Calculated properties

| Compound | Symmetry | Functional | Mean Fe Bader volume [Å3] | Mean Mo Bader volume [Å3] | Mean N Bader volume [Å3] |
|---|---|---|---|---|---|
| FeMoN2 | P63/mmc | r²SCAN | 8.8 | 10.3 | 9.9 |